Computed values

crystal & symmetry & case & method & remark & ΔHf [eV per atom] \\
\hline
CuNiZr4 & I422, #97 & - & HSE06 hybrid DFT & doubtful: it includes the strain energy of another functional's geometry & -0.15 \\
Ag4Au3 & Immm, #71 & - & MS-PBEl & doubtful: it includes the strain energy of another functional's geometry & -0.06 \\
AgCoCuIr & P3m1, #156 & - & DFT-LDA & - & 0.19 \\
HfSe6SnZr & P3m1, #156 & - & r2SCAN meta-GGA & doubtful: it includes the strain energy of another functional's geometry & -1.19 \\
AgFe4MnSe8 & F-43m, #216 & - & SCAN+rVV10 & not the ground state; doubtful: it includes the strain energy of another functional's geometry & -0.28 \\
AgAl2CuS2Te2 & C2, #5 & P1-type order, 50% pairs of dissimilar atoms & DFT (PBEsol) & - & -0.49 \\
InPdSn4 & P4/mmm, #123 & - & RPA@r²SCAN & - & -0.09 \\
ordered HfS1.5Se0.5 & Pm, #6 & - & HSE06+D3(BJ) & doubtful: it includes the strain energy of another functional's geometry & -1.78 \\